Simulation summary

BaRh2Sb (R-3m); PBEsol; bulk modulus: 69 GPa
HfZrSn2S8 (C2/m); MACE-MPA-0 (machine-learned potential); bulk modulus: 41 GPa
Cu2CdSnTe3S (Cm); PBEsol; bulk modulus: 56 GPa
FeCo4Al3 (P4/mmm); r²SCAN; bulk modulus: 191 GPa